WC run on In6PAs5 [Pm, #6] finished: theoretical energy band gap = 0.00 eV
r2SCAN run on beta-Y2Si2O7 [C2/m], Ti substituting for Y, 1 in 8 finished: substitutional energy = 2.76 eV
HSE06 run on ordered Sc0.5Al0.5N (010) [Pna2_1, #33], thickness t = 3.4 Å finished: electron affinity (EA) = 1.93 eV
PBE run on MgHg2 [I4/mmm], neutral H interstitial, 27-atom cell finished: N(E) within ~0.4 eV of E_F = 0.325 states/eV per atom
MACE-MPA-0 (machine-learned potential) run on PaSO [F-43m], (110) surface, 8.4 Å film finished: surface energy σ = -1.04 J/m^2
AM05 run on 3C-SiC [F-43m], neutral H interstitial, 54-atom cell, Si-rich (remark: doubtful: it includes the strain energy of another functional's geometry) finished: ΔE_f = 2.31 eV
PBEsol run on Ni2BaPAs (100) [I4mm, #107], thickness t = 7.9 Å finished: surface energy σ = 0.86 J/m^2
PBEsol run on δ1-MoN (11-20), thickness t = 7.2 Å (remark: doubtful: it includes the strain energy of another functional's geometry) finished: surface energy σ = 2.29 J/m^2
PBEsol run on NiFeB2 [Amm2, #38] finished: formation energy per atom = -0.40 eV/atom
PBEsol run on rutile-type ZrO2 [P42/mnm], (001) surface, 6.5 Å film finished: nearest-neighbor distance averaged over all atoms = 1.954 Å, separation of the film's two opposite outermost atomic planes = 5.001 Å, minimum atomic pair distance r_min = 1.933 Å
HSE06@PBE run on Ag2AlGaAs2I2 [C2], (100) surface, 6.1 Å film finished: ionisation energy = 5.17 eV
PBE run on Ti2HfSi3C6 [P31m, #157] finished: V/N = 12.2 Å3/atom
PBEsol run on AlTi [P-6m2, #187] finished: N(E) within ~0.2 eV of E_F = 1.282 states/eV per atom, average electron speed at the Fermi level = 2.913 10⁵ m/s
PET-MAD-S 1.6+D3(BJ) (machine-learned potential) run on ordered Mg0.25Cd0.75O (010) [Amm2, #38], thickness t = 13.0 Å finished: surface energy σ = 1.04 J/m^2
HSE06@PBE run on Te5Se (100) [C2, #5], thickness t = 17.5 Å finished: ionisation energy = 5.28 eV
PET-OMat-S+D3(BJ) (machine-learned potential) run on In2Ga6Te2SbSe5 [Pm], close pair finished: energy of the pair relative to the two isolated defects = 0.152 eV